prereactive complex in the gas-phase abstraction reaction of F atoms with Ga(C2H5)3 forming Ga(C2H4)(C2H5)2 and HF, spin-1/2 state
functional: ωB97X-D3(BJ)
r(C–H) of the scissile bond: 1.10 Å
C-H Mayer bond order (bond broken by the reaction): 0.96
F–H distance (bond formed in the reaction): 2.76 Å
Mayer bond order of the F–H bond formed in the reaction: 0.00

pristine Pt(111), surface Pt atom (bonded to 9 Pt, and to N of the adsorbate; 0.1 Å above the adsorbate-free surface's top heavy atom) beside intact adsorbed NH3, adsorbed at an areal density of 0.94/nm²
functional: PBEsol ΔSCF on r²SCAN+rVV10 geometries
Pt 4f7/2 core-level binding energy (CLBE, Fermi-level reference, aligned to one measured peak): 71.36 eV
Pt 4f7/2 relative binding energy (substrate line set to zero): 0.30 eV

Ni(CH2CHCH2)Cp adsorbed on Ni-terminated δ-Ni2Si(100) (axes b < a < c) precovered with 5.7 CH3 per nm², 1.05 nm² cell
functional: r²SCAN+rVV10//rev-vdW-DF2
remark: the same calculation in rev-vdW-DF2 missed its lab check on clean surfaces
ΔEf (ref. gaseous Ni(C3H5)(C5H5)): -0.79 eV

near-interface N_O plus F in an a-Al2O3/a-InGaZnO4 stack, 6.5 angstroms inside the InGaZnO4 (amorphous) from interface 1
functional: r2SCAN
remark: one site in one model; a metastable level in HSE06; the glass itself may hold the carrier; includes a wider rearrangement of the stack; its depth differs with its charge; the same calculation in HSE06 missed its lab check
+3/+2 CTL referenced to the VBM of amorphous InGaZnO4: 0.54 eV
-1/-2 CTL referenced to the VBM of amorphous InGaZnO4: 0.55 eV

hexagonal GeO2, Al(i) migration, path: the lowest for long-range travel along one line, charge +3
functional: r2SCAN
remark: a rival form or path lies close; not checked against measurements
energy barrier to migration with the cell volume changed hydrostatically by -1.5%: 0.432 eV
energy barrier to migration with the cell volume changed hydrostatically by +1.5%: 0.450 eV
hopping barrier for (001) biaxial strain of -2%: 0.440 eV
hopping barrier for (001) biaxial strain of +2%: 0.433 eV
activation energy for migration in the most favorable orientation, uniaxially stressed along [100] to -1% strain: 0.437 eV
activation energy for migration in the most favorable orientation, uniaxially stressed along [100] to +1% strain: 0.430 eV

gas-phase oxidative addition of HF to Ni(CO)3 to form NiHF(CO)3
functional: ωB97X-D3(BJ)
activation entropy ΔS‡ at 298 K and 1 bar for the singlet pathway from isolated reactants: -122.3 J/(mol K)
zero-point energy correction to the activation enthalpy from separated reactants (singlet pathway): -3.0 kJ mol⁻¹

rock-salt MgO:B with 4 B substituting for Mg and 2 Mg vacancies, 16 formula units, most favorable arrangement found, cell and ions relaxed, space group Cm (No. 8), referred to pseudo-cubic axes a ≤ b ≤ c
functional: r²SCAN+rVV10
remark: not checked against measurements; the rock-salt cell is partly reconstructed
cell length a: 4.189 Å
length of lattice vector b: 4.189 Å
length of lattice vector c: 4.274 Å
cell volume per formula unit: 18.75 Å3
maximum deviation of the cell angles from 90°: 0.5 degrees

reaction Al(CH3CH(CH2)CH3)3(g) + NiCp(NO)(g) → NiAl(s) + 4/5 CpH(g) + CH3CH(CH3)CH3(g) + 2 CH3C(CH2)CH3(g) + CO(g) + 3/5 H2(g) + 1/2 N2(g)
functional: RPBE//rev-vdW-DF2
remark: this method missed its lab check, putting depositions too far uphill
electronic energy change of the reaction, ΔE: -2.08 eV
Gibbs free energy change at 200 °C for gaseous reactants and products each at 1 bar: -5.20 eV
Gibbs free energy change at 300 °C for gaseous reactants and products each at 1 bar: -5.78 eV
Gibbs free energy change at 400 °C for gaseous reactants and products each at 1 bar: -6.36 eV